Computed values

| compound | case | functional | remark | (+1/0) thermodynamic transition level below the conduction band edge [eV] | (0/-1) thermodynamic transition level below the conduction band edge [eV] | (+1/0) thermodynamic transition level above the valence band edge [eV] | (0/-1) thermodynamic transition level above the valence band edge [eV] |
|---|---|---|---|---|---|---|---|
| N_O in a-InGaZnO4 | at an O site originally bonded to Ga at 1.81 Å, Zn at 2.00 Å, In at 2.10 Å | DD-PBE0 | a learned potential made the glass; not checked against measurements, and a related check on crystals missed; a single hole may be bound too weakly; one site in one model | 1.06 | 1.13 | 2.24 | 2.17 |